Simulation summary

| Crystal | Symmetry | Case | Theory | Remark | Result |
|---|---|---|---|---|---|
| α-cristobalite SiO2(101) with 4.9 single silanols per nm² | - | band of the bend of OH bonded to Si (mixed with the Si-O stretch of OH bonded to Si; the 4th highest in wavenumber of 4 such; one mode per cell) at the reacting site after the step O-Ru(C5H5)* + HCOOH → O-Ru(O2CH)* + CpH (earlier: RuCp2 binds at O-H and loses Cp as CpH), 1.6 nm² cell | r²SCAN+rVV10 | such values missed their lab check in r2SCAN+rVV10; the product may have lower forms | harmonic wavenumber 873 cm-1 |
| bare W(110) | - | band of the up-and-down vibration of H bonded to three W (mixed with the in-plane vibration of H bonded to three W; one mode per cell) at the reacting site after the step EtSH → SEt* + H* (EtSH dissociates at a bond to H), 1.1 nm² cell | rev-vdW-DF2 | such values missed their lab check in r2SCAN+rVV10; the product may have lower forms | harmonic wavenumber 1233 cm-1 |
| gallium(III) arsenide (GaAs) | - | Ga–N complex (GaAs–NAs), charge 0, Cs symmetry, local vibrational mode: the 2nd highest of 3 | HSE06 at r²SCAN's lattice | the ground state's spin is unsure; another spin is lower in r2SCAN | harmonic wavenumber (64-site cell, one k-point) 445 cm-1 |
| hydroxylated m-HfO2(-111) with 2.3 terminal and 2.3 bridging OH groups per nm² | - | gain peak (mostly the umbrella of CH3 bonded to S) in the infrared difference spectrum (after less before, reacting groups only, field normal to the surface, 20 cm-1 line width) of the step OH* + MeSO3H → O3SMe* + H2O, 1.3 nm² cell | r²SCAN+rVV10 | such values missed their lab check in r2SCAN+rVV10; the product may have lower forms | harmonic wavenumber 1340 cm-1 |
| ordered Hf0.5Zr0.5O2 | #7 | Ti–H complex (Ti_Hf–H_i), polar orthorhombic phase, Hf and Zr in alternate (001) planes, charge 0, C1 symmetry, local vibrational mode: the highest of 3, mainly a stretch of O-H | PBEsol at r²SCAN's lattice | - | harmonic wavenumber 3426 cm-1 |
| (0001)-oriented β-Si3N4 with 6.0 NH2 and 6.0 NH surface species per nm² | - | band of the antisymmetric N-H stretch of NH2 bonded to Hf (one mode per cell) at the reacting site before the step N-Hf(NH2)(NMe2)2* + NH3 → N-Hf(NH2)2(NMe2)* + HNMe2 (earlier: Hf(NMe2)4 binds at N-H and loses NMe2 as HNMe2, then NH3 replaces the grafted group's NMe2 with NH2, releasing HNMe2), 1.5 nm² cell | DFT-PBEsol | such values missed their lab check in r2SCAN+rVV10 | harmonic wavenumber 3479 cm-1 |
| otherwise hydrogen-terminated Si(110) surface | - | band of the Si-H stretch of SiH2 bonded to Cl and Ge (the lower in wavenumber of 2 such; one mode per cell) at the reacting site after the step SiH2Cl2(g) → SiH2Cl* + Cl* (at two bonded surface atoms (bare Si and bare Ge)), 1.3 nm² cell | r²SCAN+rVV10 | the product may have lower forms | harmonic wavenumber 2204 cm-1; anharmonic wavenumber (Morse estimate) 2125 cm-1; harmonic wavenumber with D in place of H 1580 cm-1 |
| wurtzite GaN | P63mc | Sc on Ga's site next to interstitial N, charge -1, C1 symmetry, local vibrational mode: the 2nd highest of 5 | PBEsol at r²SCAN's lattice | the structure may be metastable in r2SCAN | harmonic wavenumber 801 cm-1 |
| wurtzite ZnO | P63mc | N on O's site next to Si on Zn's site, charge +1, Cs symmetry, local vibrational mode: the 6th highest of 10 | DFT-r2SCAN | its lab check passed, but had no case like this; may lie within the host's longitudinal optical band | harmonic wavenumber 591 cm-1; harmonic wavenumber (³⁰Si in place of ²⁸Si at the defect's Si) 591 cm-1 |
| gallium(III) phosphide (GaP) | - | Mg–N complex (MgGa–NP), charge -1, C3v symmetry, local vibrational mode: the highest of 3, 2-fold degenerate | HSE06 at r²SCAN's lattice | - | harmonic wavenumber (64-site cell, one k-point) 531 cm-1 |
| Si0.5Ge0.5(100), dimers OH-terminated on Si and H-terminated on Ge, alternating sides along the row | - | band of the antisymmetric C-H stretch of CH3 bonded to Si (6 modes per cell) at the reacting site after the step O-H* + SiMe3(NMe2) → O-SiMe3* + HNMe2, 1.2 nm² cell | DFT-PBEsol | one random arrangement of the alloy; the product may have lower forms | harmonic wavenumber (intensity-weighted mean) 3032 cm-1 |
| bare Ru(0001) | - | band of the in-plane vibration of H bonded to three Ru (2 modes per cell) at the reacting site after the step RuCp2 → C10H9Ru* + H* (RuCp2 dissociates at a C-H bond of a ring), 1.0 nm² cell | rev-vdW-DF2 | such values missed their lab check in r2SCAN+rVV10; the product may have lower forms | harmonic wavenumber (intensity-weighted mean) 779 cm-1 |
| hydroxylated m-ZrO2(001) with 7.5 bridging OH/nm² | - | band of the O-H stretch of hydrogen-bonded OH bonded to two Zr (4 modes per cell), 1.1 nm² cell | HSE06-D3(BJ) | such values missed their lab check in r2SCAN+rVV10 | harmonic wavenumber (intensity-weighted mean) 3654 cm-1 |
| AlN(10-10) surface with each top-layer Al capped by one OH and each top-layer N by one H | - | band of the Al-O stretch of O bonded to Al and Hf (mixed with the Hf-O stretch of O bonded to Al and Hf; one mode per cell) at the reacting site after the step O-H* + Hf(NMe2)4 → O-Hf(NMe2)3* + HNMe2, 0.9 nm² cell | rev-vdW-DF2 | the product may have lower forms | harmonic wavenumber 864 cm-1 |
| bare Mo(110) | - | band of the antisymmetric W-F stretch of F bonded to Mo and W (2 modes per cell) at the reacting site before the step WF5* → WF4* + F* (earlier: WF6 dissociates at its bond to F), 1.1 nm² cell | rev-vdW-DF2 | such values missed their lab check in r2SCAN+rVV10 | harmonic wavenumber (intensity-weighted mean) 488 cm-1 |
| alpha-stannous oxide | #129 | H–H complex (H_i–H_i), charge 0, C4v symmetry, local vibrational mode: the 2nd highest of 3, mainly a rattling of the whole H2 molecule | PBEsol at r²SCAN's lattice | rough, as the stretch pulls hard on its neighbours | harmonic wavenumber 828 cm-1 |
| tetragonal hafnium orthosilicate (HfSiO4) | #141 | N–Y complex (NO–YHf), charge 0, Cs symmetry, local vibrational mode: the only one, mainly a stretch of Si-N, in a phonon gap | RPBE at r²SCAN's lattice | its lab check passed, but had no case like this | harmonic wavenumber 876 cm-1 |
| amorphous InGaZnO4 with a surface OH density of 6.9 nm⁻² | - | band of the O-H stretch of weakly hydrogen-bonded OH bonded to Ga and In (one mode per cell) at the reacting site after the step O-SiH2(NEt2)* + H2O → O-SiH2(OH)* + HNEt2 (earlier: SiH2(NEt2)2 binds at O-H and loses NEt2 as HNEt2), 1.2 nm² cell | DFT-PBEsol | such values missed their lab check in r2SCAN+rVV10; one small patch, and a learned potential made the glass; the product may have lower forms | harmonic wavenumber 3553 cm-1 |
| hydrogen-terminated germanium (100)-(2×1) with one hydrogen atom at each end of every dimer | - | band of the C-H stretch of CH2 bonded to C and N (the lower in wavenumber of 2 such; one mode per cell) at the reacting site after the step Ge-H* + Hf(NEtMe)4 → Ge-NEtMe* + HfH(NEtMe)3, 1.3 nm² cell | DFT-PBEsol | the product may have lower forms | harmonic wavenumber 2818 cm-1 |
| monoclinic gallia | - | Be–Ti complex (BeGa–TiGa), charge 0, at a 4-fold site of Ga and a 6-fold site of Ga, C1 symmetry, local vibrational mode: the only one | PBEsol at r²SCAN's lattice | its lab check passed, but had no case like this; may lie within the host's longitudinal optical band | harmonic wavenumber 809 cm-1 |
| alpha-quartz germanium oxide | - | Hf–Si complex (HfGe–SiGe), charge 0, C1 symmetry, local vibrational mode: the 3rd highest of 9, mainly a stretch of O-Si | PBEsol at r²SCAN's lattice | its lab check passed, but had no case like this; may lie within the host's longitudinal optical band | harmonic wavenumber 983 cm-1 |
| aluminum arsenide (AlAs) | - | Be–vacancy complex (BeAl–VAs), charge +2, C3v symmetry, further mode above the host's phonon bands: the only one, largest on an Al with 3 As as neighbours | DFT-r2SCAN | - | harmonic wavenumber 418 cm-1 |
| amorphous Al2O3 with a surface OH density of 7.2 nm⁻² | - | band of the bend of OH bonded to two Al (the 2nd highest in wavenumber of 3 such; one mode per cell) at the reacting site before the step O-H* + HfCl4 → O-HfCl3* + HCl, 1.1 nm² cell | rev-vdW-DF2 | such values missed their lab check in r2SCAN+rVV10; one small patch, and a learned potential made the glass; other bonds also changed, which the equation doesn't show | harmonic wavenumber 950 cm-1 |
| clean (110) facet of rutile SnO2 | - | band of the antisymmetric Sn-O stretch of O bonded to Hf and three Sn (the higher in wavenumber of 2 such; one mode per cell) at the reacting site after the step HfCl4 → HfCl3* + Cl*, 1.3 nm² cell | rev-vdW-DF2 | such values missed their lab check in r2SCAN+rVV10; the product may have lower forms; less sure, as it couples to atoms that were held | harmonic wavenumber 594 cm-1 |